Within DFT (r2SCAN), Ti4BN2 [Cmcm] is found to have a N(EF) of 0.36 per eV per atom.

Within DFT (r2SCAN), InSr3Ba4 [P4/mmm] is found to have a N(EF) of 0.52 per eV per atom.

Mn8MoSc3 [P1] was studied in DFT (r2SCAN), where its N(EF) equals 0.78 per eV per atom.

kappa-CoMo4Hf9 was studied in DFT (r2SCAN), where its N(EF) equals 0.87 per eV per atom.

Au2CuPd [P4/mmm] was studied in DFT (r2SCAN), where its N(EF) equals 0.27 per eV per atom.

Ti4AcCa3O12 [Pm] was studied in r2SCAN+U, where its N(EF) equals 0.15 per eV per atom.

Within DFT (r2SCAN), Ga2La8Sb [C2/m] is found to have a N(EF) of 0.96 per eV per atom.

Rh2Sc2O7 [Fd-3m] was studied in DFT (r2SCAN), where its N(EF) equals 0.25 per eV per atom.

Within DFT (r2SCAN), CoHoC [P4_2/mmc] is found to have a N(EF) of 0.25 per eV per atom.

Within DFT (r2SCAN), Hf6NbZn5 [Immm] is found to have a N(EF) of 0.77 per eV per atom.

Ba2Co2Ge2C [P-1] was studied in DFT (r2SCAN), where its N(EF) equals 0.46 per eV per atom.

TiRhMnTe4 [P1] was studied in DFT (r2SCAN), where its N(EF) equals 0.36 per eV per atom.

Within r2SCAN+rVV10, CsNpCuPo3 [Cmcm] is found to have a N(EF) of 0.37 per eV per atom.

NbHfCa2N4 [P2/m] was studied in DFT (r2SCAN), where its N(EF) equals 0.22 per eV per atom.

Within DFT (r2SCAN), AlVTi [C2/m] is found to have a N(EF) of 0.50 per eV per atom.

Lu5Ge3O [I4/mcm] was studied in DFT (r2SCAN), where its N(EF) equals 0.42 per eV per atom.